DFT results

PbICl [Pnma] (temperature: 300, bands: hse06, carriers: holes, doping: 19) was studied in r2SCAN's bands fitted to HSE06's (with spin-orbit coupling), where its band gap of the bands used, in HSE06 with spin-orbit coupling equals 2.77 eV.
ordered Sn0.5Ge0.5P2 [Pnma] (temperature: 300, bands: hse06, carriers: holes, doping: 19) was studied in r2SCAN's bands fitted to HSE06's (with spin-orbit coupling), where its band gap of the bands used, in HSE06 with spin-orbit coupling equals 1.65 eV.